According to WC, LaSc3S4 in No. 221 (under biaxial strain of -1.5% in the (001) plane) has a density of states within about 0.2 eV of the Fermi level of 0.535 states/eV per atom, an energy relative to the unstrained cell of 7.701 meV/atom and a mean in-plane stress, positive in tension of -4.327 GPa. At the rVV10 level, CaZn2P2 in No. 164 (+4.5% [11-20] uniaxial strain) shows a calculated band gap of 0.37 eV. According to WC, HgN2 in No. 12 has a calculated band gap of 0.79 eV. At the r²SCAN level, BaAu2PbTe4 in No. 23 shows a lowest optical phonon at the zone centre (negative if imaginary) of 19.16 cm⁻¹. According to r²SCAN, Ni6In5Sn in No. 155 has an energy of formation of -0.08 eV per atom. According to r2SCAN+SOC, RuWCN in No. 109 has a volume of 10.7 Å³ per atom. According to HSE, Pb3Zn2S3Te2 in No. 160 (remark: doubtful: the cells may differ in a second way, such as a distortion that only some of them made, so their differences needn't come from the stated change) has a calculated smallest direct gap of 0.877 eV. According to HSE, barium hexafluorostannate (BaSnF6) in No. 225 (under biaxial strain of +1.6% in the (001) plane) has a calculated smallest direct gap of 8.015 eV, an energy relative to the unstrained cell of 3.950 meV/atom and a mean in-plane stress, positive in tension of 1.573 GPa.